{"formula": "HfSi2 (hafnium disilicide)", "sg": "Cmcm", "case": "Cl on Si's site near Si on Hf's site", "xc": "PBEsol + defect scattering theory", "remark": "not checked against measurements", "Tr(Δρ_0)/(3c) (c → 0) [μΩ cm per at.%]": 42.3}
{"formula": "amorphous In-Zn mixed oxide with a molar In-to-Zn ratio of 1:2", "case": "Zn atom (with a share of the trapped electrons; neighbours O at 1.90 and 2.05 Å; nearest metal Zn at 2.39 Å; 1.72 Å from the defect) at an O vacancy (charge 0; the missing O was bonded to 1 In and 3 Zn; nearest metals Zn at 1.7 Å, Zn at 1.8 Å, In at 2.2 Å, Zn at 2.7 Å and In at 3.0 Å)", "xc": "r2SCAN", "remark": "such values missed their lab check; a learned potential made the glass; it may ionize in a larger cell; includes a lasting rearrangement of the glass", "⁶⁷Zn quadrupolar coupling constant C_Q [MHz]": 38.7, "asymmetry parameter η of the electric field gradient tensor": 0.82}
{"formula": "carbon on oxygen's site with extra hydrogen near the interface of amorphous SiO2 on amorphous InGaZnO4, model 2", "case": "3.4 Å from interface 2 on the amorphous InGaZnO4 side", "xc": "HSE06", "remark": "one site in one model; one charge is only metastable; the glass itself may hold the carrier; includes a wider rearrangement of the stack; this method missed its lab check", "E(+1/0) − E_V, with E_V of amorphous InGaZnO4 [eV]": 2.72}
{"formula": "amorphous In2O3", "case": "O atom (bonded to 4 In; 3.54 Å from the defect) at an O vacancy with one H 2.8 Å away (charge -1; as H on metal; the missing O was bonded to 4 In; the metals nearest to the vacant site are In at 1.8 Å, In at 2.1 Å, In at 2.1 Å, In at 2.6 Å and In at 3.7 Å)", "xc": "r2SCAN", "remark": "such values missed their lab check; a learned potential made the glass; it may ionize in a larger cell; metals trap two of the electrons, and in HSE06 such forms are almost never as stable as charge +1", "oxygen-17 quadrupolar coupling C_Q [MHz]": 2.31, "asymmetry parameter η of the electric field gradient tensor": 0.60}
{"formula": "gas-phase protolysis WH2Cp2 + CH3SH → WH(CH3S)Cp2 + H2", "xc": "ωB97X-D3(BJ)", "W–H interatomic distance for the bond that reacts in the first reactant [Å]": 1.70, "Mayer bond order of the reacting W-H bond in the first reactant": 0.90, "Hirshfeld charge of W in the first reactant [e]": 0.17, "reacting H-S bond distance in reactant 2 [Å]": 1.34, "Mayer bond order of the second reactant's reacting hydrogen–sulfur bond": 0.98}
{"formula": "interstitial Re in amorphous TaB2", "case": "seeded in the largest open-volume sites and relaxed, site-averaged", "xc": "RPBE on r2SCAN geometries", "remark": "not checked against measurements; a learned potential made the glass; the glass settled further at some sites", "solution energy relative to bulk Re [eV]": 0.22}
{"formula": "the gas-phase protolysis BCl2OH + H2O → BCl(OH)2 + HCl", "xc": "transition-state theory with Eckart tunneling on r2SCAN-D4//ωB97X-D3(BJ)", "remark": "the same calculation in ωB97M-V missed its lab check on rates", "log10 of the high-pressure-limit rate constant (cm³ molecule⁻¹ s⁻¹) at 100 °C": -18.1, "log10 of the high-pressure-limit rate constant (cm³ molecule⁻¹ s⁻¹) at 200 °C": -17.2, "log10 of the high-pressure-limit rate constant (cm³ molecule⁻¹ s⁻¹) at 300 °C": -16.5, "log10 of the high-pressure-limit rate constant (cm³ molecule⁻¹ s⁻¹) at 400 °C": -16.0}
{"formula": "short-circuited Pt(001)/BaTiO3(001)/Pt(001) capacitor with a tetragonal P4mm film", "case": "17 cation monolayers, BaO terminal planes, fcc Pt electrodes at the film's in-plane lattice, atomically sharp monodomain model, top-interface terminating cations all swapped for Ca, P↓ (away from the top interface)", "xc": "PBEsol on r2SCAN+rVV10 geometries", "remark": "not checked against measurements", "top-contact Schottky barrier for electrons minus that of the stoichiometric contact [eV]": 0.29}
{"formula": "clean (111) surface of Cu", "case": "reaction AlMe2(OiPr) → AlMe(OiPr)* + Me* (dissociative adsorption), periodic surface cell, 0.88 nm²", "xc": "RPBE//r2SCAN+rVV10", "remark": "not checked against measurements", "adsorption energy before reaction (negative if bound) [eV]": 0.36, "E(product) − E(separated reactants) [eV]": 0.60}
{"formula": "initial complex formed between ZrCl4 and CH3CH2OH in the gas phase before protolytic cleavage to Zr(CH3CH2O)Cl3 and HCl", "case": "2S+1 = 1", "xc": "PBE0-D3(BJ)//ωB97X-D3(BJ)", "remark": "not checked against measurements", "H − H(separated reactants) at 298 K [kJ mol⁻¹]": -76.7}
{"formula": "gaseous GeFCl2", "case": "name: dichlorofluorogermyl radical", "xc": "binary-encounter-Bethe (BEB) theory on G0W0 levels//ωB97X-D3(BJ)", "remark": "not checked against measurements", "electron energy at the peak of the ionisation cross section [eV]": 75}
{"formula": "Si–O bond cleavage in SiF3-OSi(OH)3 (a cluster model of SiO2) by HF2⁻ in aqueous solution", "case": "A-type (associative) path, +1 explicit H2O, 1 M etchant", "xc": "LC-ωPBE-D3(BJ)/SMD//B3LYP-D4", "remark": "this method missed its lab check; with so few waters the barrier may be far off", "Gibbs free energy barrier at 25 °C (largest rise from the reactants or any preceding minimum) [kJ mol⁻¹]": 36.1, "decadic logarithm of the Eyring–Polanyi rate per bond in s⁻¹ at 25 °C with etchant at 1 mol dm⁻³": 6.5}
{"formula": "hexagonal La2O3", "sg": "P-3m1", "case": "Y on La's site next to Y on La's site, in its lowest form at each charge", "xc": "HSE06", "remark": "its two charges lie on unlike sites or axes; not checked against measurements", "transition level ε(+/0) measured from the VBM [eV]": 0.55, "pressure coefficient of the energy separation from the VBM up to the (+1/0) level [meV/GPa]": -24, "shift per unit pressure of the (+1/0) trap depth measured from the conduction band edge, E_C − E_T [meV/GPa]": 29}
{"formula": "α-cristobalite SiO2(101) surface with 2.4 OSi(CH3)3 and 2.4 OH groups per nm²", "case": "C atom (in a molecule with no bond to the surface; bonded to 3 H and N; one of 4 alike) of intact adsorbed Zr(NEtMe)4, adsorption density 0.61 nm⁻²", "xc": "HSE06 ΔSCF on r2SCAN+rVV10 geometries", "remark": "not checked against measurements; one of several forms of this termination", "C 1s CLS relative to gas-phase Zr(NEtMe)4 reference (C bonded to 3 H and N, mean over 4 atoms) [eV]": -0.78}
{"formula": "Sc/V co-substituted Pca2₁ HfO2 (Sc on 9.38% of cation sites, V on 9.38% of cation sites)", "case": "stress-free, Hf26Sc3V3O64 SQS supercell, one configuration", "xc": "PBEsol", "remark": "not checked against measurements", "a-axis lattice constant [Å]": 5.251, "cell parameter b [Å]": 4.987, "unit-cell edge c [Å]": 5.030}
{"formula": "Lu-doped polar orthorhombic ZrO2 (Pca2₁) with Lu on 6.25% of cation sites and charge-compensating vacancies on 1.56% of O sites", "case": "(111) thin film, in-plane biaxial strain +2%, one Zr30Lu2O63 quasirandom supercell, homogeneous ferroelectric switching along the Pbcm path in which O²⁻ penetrates the cation planes", "xc": "r2SCAN", "remark": "not checked against measurements", "ferroelectric switching energy barrier [meV per formula unit]": 161.5, "energy of the polarization-reversed state with respect to the starting state, for a fixed dopant arrangement [meV per formula unit]": -3.2, "P_s = ΔP/2 along the c axis [μC/cm2]": 71.8}
{"formula": "the reaction Hf(NH2)F4* → Hf(HF)(NH)F3* on Hf/N-terminated HfN(100)", "xc": "RPBE//rev-vdW-DF2", "remark": "this method puts whole depositions too far uphill", "reaction energy with each species adsorbed separately [eV]": 2.31}
{"formula": "amorphous Ga-Zn oxide (Ga:Zn = 1:1)", "case": "Zn atom (bonded to 3 O; to 4 O without the defect; 1.78 Å from the defect) at an O vacancy (charge 0; the missing O was bonded to 1 Ga and 3 Zn; nearest metals Zn at 1.6 Å, Ga at 1.6 Å, Zn at 1.8 Å, Ga at 3.0 Å and Zn at 3.0 Å)", "xc": "HSE06 on r2SCAN geometries", "remark": "such values missed their lab check; a learned potential made the glass", "⁶⁷Zn quadrupolar coupling constant C_Q [MHz]": 27.0}
{"formula": "clean (1-102) facet of α-phase Al2O3", "case": "ordered monolayer of the carboxylic acid C5H10O2 (R-COOH → RCOO* + H*, R = butyl, H* on a surface anion), 4.11 molecules/nm², 1 per cell", "xc": "rev-vdW-DF2", "remark": "not checked against measurements", "ΔE_rxn per molecule (vs uncoated surface + gas, negative if favourable) [eV]": -3.24, "areal reaction energy ΔE/A (uncoated surface and gas as reference, ΔE < 0 favorable) [eV/nm²]": -13.3}
{"formula": "amorphous In-Zn mixed oxide with a molar In-to-Zn ratio of 2:1", "case": "O atom (bonded to 3 In and 1 Zn; 2.68 Å from the defect) at an O vacancy (charge +2; the missing O was bonded to 4 In; nearest metals In at 2.4 Å, In at 2.5 Å, In at 2.5 Å, In at 2.7 Å and Zn at 3.5 Å)", "xc": "r2SCAN", "remark": "such values missed their lab check; a learned potential made the glass", "oxygen-17 quadrupolar coupling C_Q [MHz]": 3.43, "asymmetry parameter η of the electric field gradient tensor": 0.60}
{"formula": "Ru(10-10) with 9.8 O per nm² on its terrace", "case": "etch step *RuO + *O → RuO2(g) (the Ru is an adatom, and takes O from the terrace), 0.92 nm² cell", "xc": "r2SCAN+rVV10", "remark": "not checked against measurements; a structure isn't fully relaxed; another form of the site takes a further ligand with no barrier; its electronic state is in doubt; r2SCAN+rVV10's magnetism here may be an artefact; the open-shell product is less sure", "effective barrier including desorption, defined as the largest rise from any state to a later state [eV]": 3.10}
{"formula": "Co (cobalt)", "sg": "Fm-3m", "case": "substitutional-interstitial Mn-H pair (Mn on the Co site), supercell, N_sites = 108", "xc": "RPBE on rescaled r2SCAN geometries", "remark": "not checked against measurements; only an order of magnitude, with no vibrational entropy", "equilibrium log₁₀[c_pair/(c_1 c_2)] in dilute solution at 100 °C (c_1 and c_2 for unpaired atoms, all concentrations per host atom)": 1.7, "equilibrium log₁₀[c_pair/(c_1 c_2)] in dilute solution at 400 °C (c_1 and c_2 for unpaired atoms, all concentrations per host atom)": 1.4}
{"formula": "dissociation of adsorbed CH3CH2OH into adsorbed CH3CHOH and H on CH2CHCH2-precovered Rh(111) (3.0 CH2CHCH2 per nm²)", "case": "cell cross-section 1.01 nm^2", "xc": "RPBE//rev-vdW-DF2", "remark": "any barrier to entering the layer is left out", "E_TS relative to the gas-phase reactant [eV]": 1.42}
{"formula": "BN (boron nitride)", "sg": "F-43m", "case": "C_N–V_N center, charge +1, spin 1/2, about Cs symmetry, nucleus: B with 4 N at 1.55 to 1.60 Å, 2.41 Å from the atom with the most spin, mean of 2 alike", "xc": "r2SCAN on HSE06 geometries", "nuclear quadrupole coupling constant of ¹¹B [MHz]": 0.64, "net spin within the atom's Voronoi cell [electrons]": 0.007}